Simulation summary

Crystal	System	Method	Remark	BE(Ru 3d5/2) relative to the Fermi edge with single-line experimental calibration [eV]	XPS chemical shift of Ru 3d5/2 from the substrate component [eV]
Ru(0001) with 1 ML of H in fcc sites	surface Ru atom (bonded to 2 H and 9 Ru, and to O of the adsorbate; level with the adsorbate-free surface's top heavy atom; one of 3 alike) beside reacted HCHO (turned into CH3O (with H from the slab, on Ru)), surface concentration Γ = 0.99 nm⁻²	RPBE ΔSCF on r2SCAN+rVV10 geometries	other products may be lower	279.99	-0.01